First-principles data

YbRhIn4 (space group Pmma, No. 51) | DFT-PBEsol | Hubbard-I promotion energy of an f electron into empty conduction states: 0.7 eV
LiGdIrH6 (space group F-43m) | DFT-PBEsol | Hubbard-I promotion energy of an f electron into empty conduction states: 9.3 eV
TlNdS2 (space group Fd-3m, No. 227) | DFT-PBEsol | Hubbard-I promotion energy of an f electron into empty conduction states: 6.0 eV
Eu2SnCl6 (space group P-62m, No. 189) | DFT-PBEsol | Hubbard-I promotion energy of an f electron into empty conduction states: 3.1 eV
Dy2Sc3S6 (space group C2/m, No. 12) | DFT-PBEsol | Hubbard-I promotion energy of an f electron into empty conduction states: 4.8 eV